Computed values

Compound; System; Theory; Bond distance R(Hf–Cl) [Å]; Shortest Hf–OH2 bond length [Å]; Largest Hf–O_w bond distance [Å]
[HfCl(H2O)7]3+ in water; dodecahedral geometry, singlet state; B3LYP-D4/C-PCM with no outer waters; 2.479; 2.208; 2.282